{"compound": "rhombohedral Ta2SeS2", "space_group": "R3m", "method": "r²SCAN+rVV10", "heat of formation [eV per atom]": -1.2}
{"compound": "monoclinic Na3Sc(BO3)2", "space_group": "P2_1/c", "method": "r2SCAN", "heat of formation [eV per atom]": -2.7}
{"compound": "scheelite-type dysprosium orthoniobate", "method": "r2SCAN", "heat of formation [eV per atom]": -3.5}
{"compound": "rhombohedral SrSnN2", "space_group": "R-3m", "method": "r2SCAN", "heat of formation [eV per atom]": -0.4}
{"compound": "cubic La4In3Te", "space_group": "Pm-3m", "method": "r2SCAN", "heat of formation [eV per atom]": -0.7}
{"compound": "LaAgO2", "space_group": "R-3m", "method": "r2SCAN", "heat of formation [eV per atom]": -2.4}
{"compound": "tetragonal SrLaCuO4", "space_group": "I4mm", "system": "spin-unpolarized", "method": "r2SCAN", "heat of formation [eV per atom]": -2.5}
{"compound": "tetragonal LaCo4B4", "space_group": "P4_2/n", "method": "r2SCAN", "heat of formation [eV per atom]": -0.4}
{"compound": "tetragonal TlPb2O2Br", "space_group": "P4/nmm", "method": "HSE06+D3", "heat of formation [eV per atom]": -1.0}
{"compound": "rhombohedral Ti2W4Al2C5", "space_group": "R3m", "method": "r2SCAN", "heat of formation [eV per atom]": -0.4}
{"compound": "tetragonal LiZnVS4", "space_group": "I-4", "method": "r²SCAN+rVV10", "heat of formation [eV per atom]": -0.9}
{"compound": "trigonal CsBa2Au5Sn", "space_group": "P3m1", "method": "PBE", "heat of formation [eV per atom]": -0.6}